## hexagonal Ta₃GeC₂ in P6₃/mmc, no. 194
r²SCAN results
particle elongation (Gibbs–Wulff construction): 1.16
flatness of the Wulff construction: 1
area fraction of the dominant facet family in the Wulff shape: 47 %
area-averaged γ of the equilibrium crystal shape (ECS): 1.902 J/m2
formation energy at a particle size of 5 nm: -0.354 eV atom⁻¹
sphericity Ψ of the equilibrium particle shape: 0.93

## rhombohedral Sr₆ScGa(BO₃)₆ in R-3, no. 148
r²SCAN results
particle elongation (Gibbs–Wulff construction): 1.18
flatness of the Wulff construction: 1
area fraction of the dominant facet family in the Wulff shape: 24 %
area-averaged γ of the equilibrium crystal shape (ECS): 1.07 J/m2
formation energy at a particle size of 5 nm: -2.944 eV atom⁻¹
sphericity Ψ of the equilibrium particle shape: 0.95

## monoclinic Ag₃F₈ in P2₁/c, no. 14
r²SCAN results
particle elongation (Gibbs–Wulff construction): 1.044
flatness of the Wulff construction: 1.96
area fraction of the dominant facet family in the Wulff shape: 46 %
area-averaged γ of the equilibrium crystal shape (ECS): 0.29 J/m2
formation energy at a particle size of 5 nm: -1.189 eV atom⁻¹

## orthorhombic Mg₃PdCu in Cmcm, no. 63
r2SCAN+rVV10 results
particle elongation (Gibbs–Wulff construction): 1
flatness of the Wulff construction: 1.41
area fraction of the dominant facet family in the Wulff shape: 31 %
area-averaged γ of the equilibrium crystal shape (ECS): 1.138 J/m2
formation energy at a particle size of 5 nm: -0.152 eV atom⁻¹
sphericity Ψ of the equilibrium particle shape: 0.92

## ScNi12B6 in Cmc21
r²SCAN results
particle elongation (Gibbs–Wulff construction): 1.01
flatness of the Wulff construction: 1.001
area fraction of the dominant facet family in the Wulff shape: 15 %
area-averaged γ of the equilibrium crystal shape (ECS): 2.28 J/m2
formation energy at a particle size of 5 nm: -0.181 eV atom⁻¹
sphericity Ψ of the equilibrium particle shape: 0.97

## BaZrO3 in I4/mcm
r2SCAN+rVV10 results
particle elongation (Gibbs–Wulff construction): 1
flatness of the Wulff construction: 1
area fraction of the dominant facet family in the Wulff shape: 25 %
area-averaged γ of the equilibrium crystal shape (ECS): 1.47 J/m2
formation energy at a particle size of 5 nm: -3.495 eV atom⁻¹
sphericity Ψ of the equilibrium particle shape: 0.95

## tetragonal MgTi in P4/nmm, no. 129
r²SCAN results
particle elongation (Gibbs–Wulff construction): 1
flatness of the Wulff construction: 1.247
area fraction of the dominant facet family in the Wulff shape: 29 %
area-averaged γ of the equilibrium crystal shape (ECS): 1.11 J/m2
formation energy at a particle size of 5 nm: 0.235 eV atom⁻¹
sphericity Ψ of the equilibrium particle shape: 0.92

## orthorhombic Sc₃InO₂ in Pmmn, no. 59
r²SCAN results
particle elongation (Gibbs–Wulff construction): 1.2
flatness of the Wulff construction: 1.063
area fraction of the dominant facet family in the Wulff shape: 34 %
area-averaged γ of the equilibrium crystal shape (ECS): 1.09 J/m2
formation energy at a particle size of 5 nm: -2.139 eV atom⁻¹
sphericity Ψ of the equilibrium particle shape: 0.93

## orthorhombic ZrBi in Cmcm, no. 63
r²SCAN results
particle elongation (Gibbs–Wulff construction): 1.07
flatness of the Wulff construction: 1.28
area fraction of the dominant facet family in the Wulff shape: 31 %
area-averaged γ of the equilibrium crystal shape (ECS): 0.905 J/m2
formation energy at a particle size of 5 nm: -0.289 eV atom⁻¹
sphericity Ψ of the equilibrium particle shape: 0.91

## Li5Sr3Cd2 in P4/mbm
r2SCAN+rVV10 results
particle elongation (Gibbs–Wulff construction): 1.06
flatness of the Wulff construction: 1
area fraction of the dominant facet family in the Wulff shape: 22 %
area-averaged γ of the equilibrium crystal shape (ECS): 0.56 J/m2
formation energy at a particle size of 5 nm: 0.008 eV atom⁻¹
sphericity Ψ of the equilibrium particle shape: 0.96

## hexagonal Hf₆CoAl₂ in P-62m, no. 189
r²SCAN results
particle elongation (Gibbs–Wulff construction): 1.02
flatness of the Wulff construction: 1
area fraction of the dominant facet family in the Wulff shape: 34 %
area-averaged γ of the equilibrium crystal shape (ECS): 2.02 J/m2
formation energy at a particle size of 5 nm: -0.028 eV atom⁻¹
sphericity Ψ of the equilibrium particle shape: 0.97

## Ni2PtSn4 in R-3m
r2SCAN+rVV10 results
particle elongation (Gibbs–Wulff construction): 1
flatness of the Wulff construction: 1.049
area fraction of the dominant facet family in the Wulff shape: 35 %
area-averaged γ of the equilibrium crystal shape (ECS): 1.27 J/m2
formation energy at a particle size of 5 nm: -0.148 eV atom⁻¹
sphericity Ψ of the equilibrium particle shape: 0.96

## triclinic Na₂Ni(C₃H₂O₃N₃)₄·6H₂O in P-1, no. 2
r2SCAN+rVV10 results
particle elongation (Gibbs–Wulff construction): 1.41
flatness of the Wulff construction: 1.92
area fraction of the dominant facet family in the Wulff shape: 32 %
area-averaged γ of the equilibrium crystal shape (ECS): 0.35 J/m2
formation energy at a particle size of 5 nm: -0.842 eV atom⁻¹
sphericity Ψ of the equilibrium particle shape: 0.79

## tetragonal PbAu₂F₈ in I422, no. 97
r²SCAN results
particle elongation (Gibbs–Wulff construction): 1.17
flatness of the Wulff construction: 1
area-averaged γ of the equilibrium crystal shape (ECS): 0.233 J/m2
formation energy at a particle size of 5 nm: -1.588 eV atom⁻¹
sphericity Ψ of the equilibrium particle shape: 0.92

## cubic Nb₃Co₃C in Fd-3m, no. 227
r²SCAN results
particle elongation (Gibbs–Wulff construction): 1
flatness of the Wulff construction: 1
area-averaged γ of the equilibrium crystal shape (ECS): 2.57 J/m2
formation energy at a particle size of 5 nm: 0.008 eV atom⁻¹
sphericity Ψ of the equilibrium particle shape: 0.97

## orthorhombic BaLaGaO₄ in P2₁2₁2₁, no. 19
r²SCAN results
particle elongation (Gibbs–Wulff construction): 1.046
flatness of the Wulff construction: 1.04
area fraction of the dominant facet family in the Wulff shape: 20 %
area-averaged γ of the equilibrium crystal shape (ECS): 1.04 J/m2
formation energy at a particle size of 5 nm: -2.866 eV atom⁻¹
sphericity Ψ of the equilibrium particle shape: 0.96